[PBE0-D3(BJ) on r2SCAN+rVV10 geometries] Hf2Si2O5N2 glass, reaction Si-N + H2 → Si-H + H-N of one molecule with one Si-N bond, attack on Si bonded to 2 O and 2 N, at one 1.71 Å bond chosen for a low-energy TS, the leaving N linked to 1 Si and 3 Hf with angles of 84°, 123° and 134° to that bond (remark: not checked against measurements; a learned potential made the glass; the search is unsure in glasses with a metal): energy of the molecular precursor state relative to the gas-phase molecule plus the empty glass = 0.02 eV
[HISS] monoclinic IGZO (P2/m), complex of a vacant indium site and an aluminum-for-zinc substitution (Va_In–Al_Zn), ordered-cation cell, In site, coordination number 6 (O), d_avg = 2.19 Å, M = 2 μB (q = 0), M = 1 μB (q = -1) (remark: one charge is never the lowest (negative U); the same atoms are lower as another defect; the spin is unsure): mass-weighted atomic displacement between the relaxed 0 and -1 charge states = 3.66 amu^½ Å, maximum displacement of any atom between the q = 0 and q = -1 geometries = 0.23 Å
[r2SCAN ΔSCF on r2SCAN+rVV10 geometries] hydroxylated monoclinic HfO2(-111), with 2.3 terminal OH, 2.3 bridging OH and 2.3 H2O per nm², Si atom (in C4H12NSi; bonded to 2 H and N, and to O of the surface) of the adsorbed product of the step O-H* + SiH2(NEt2)2 → O-SiH2(NEt2)* + HNEt2, coverage 0.76 per nm² (remark: its lab check passed, but had no case like this; the product may have lower forms): EB(Si 2p3/2) (adsorbate-free surface E_vac = 0, calibrated to one experimental line) = 105.88 eV
[HSE06] 4H-silicon carbide, complex of the oxygen interstitial and a titanium-for-silicon substitution (O_i–Ti_Si), lowest-energy configuration for each charge state (remark: not checked against measurements): formation energy change ΔE_form at the VBM for defect charge -2 and a -1.5% hydrostatic change in cell volume = 327 meV, formation energy change ΔE_form at the VBM for defect charge -2 and a +1.5% hydrostatic change in cell volume = -318 meV, formation energy at -2% (001) biaxial strain relative to the unstrained crystal, charge state -2, Fermi level at the valence band maximum = 627 meV, formation energy at +2% (001) biaxial strain relative to the unstrained crystal, charge state -2, Fermi level at the valence band maximum = -983 meV, E_form(ε = -1%) − E_form(ε = 0), uniaxial σ ∥ [100], q = -2, EF = EV, lowest-energy orientation = 11 meV, E_form(ε = +1%) − E_form(ε = 0), uniaxial σ ∥ [100], q = -2, EF = EV, lowest-energy orientation = -237 meV